With PBEsol, we obtain for Sc4In3N7 in P-1, #2 an a-axis length of 3.236 Å, a b-axis lattice constant of 7.211 Å and a c-axis lattice parameter of 7.832 Å.

Calculations on Li substituting for Ni in rutile NiF2 in P42/mnm (1 in 8) with BLYP (remark: not the ground state; doubtful: it includes the strain energy of another functional's geometry) yield a substitutional energy of -2.73 eV.

Calculations on the (010) surface of Ta2O5 in Cmmm (19.3 Å film) with r2SCAN yield an electron affinity of 4.47 eV. In the lab, Ta2O5 (phase not stated) shows an electron affinity of 3.3 eV.

With PBE, we obtain for a Fe substitutional (Fe_{Cu}) in fcc copper (substitution level 1/27) a substitutional energy of 0.82 eV.

Calculations on a (001)-cut slab of Co2Ni2Cu (slab thickness of about 12 Å, indexed in the ordered cell, Co atoms nearest the surface replaced with Ru) with PBE yield a WF of 4.95 eV.

Calculations on the (001) surface of Ba2BiSb2 in Immm (15.0 Å film) with MACE-MPA-0 (machine-learned potential) yield a specific surface energy of 0.52 J m⁻².

Calculations on the (11-20) facet of CdMnTe2 in P3m1, #156 (film 9.0 angstroms in thickness) with PBEsol (remark: not the ground state) yield an average nearest-neighbor distance ⟨d_NN⟩ of 2.689 Å, a separation of the film's two opposite outermost atomic planes of 7.303 Å and a smallest interatomic separation of 2.641 Å.

Calculations on Sc4AlN5 in Immm with PBEsol yield a K_0 of 218 GPa.

Calculations on InGaS2 in P-6m2, #187 with PBE+D3(BJ) yield a formation enthalpy of -0.64 eV atom⁻¹.

With PBE+D3, we obtain for the (001) surface of alpha-MgH2 in P42/mnm (12.0 Å film) (remark: doubtful: it includes the strain energy of another functional's geometry) a specific surface energy of 0.93 J m⁻².

Calculations on Li3CaMnN3 in R-3, #148 with r2SCAN yield a largest single-site spin moment (m_max) of 1.908 Bohr magnetons.

With PBEsol, we obtain for a neutral Mg vacancy (V_{Mg}) (site 3 of 7) in Mg14ZnAl in Amm2, #38 (32 atoms per supercell) an electronic density of states near the Fermi level (within about 0.4 eV) of 0.412 states/eV per atom.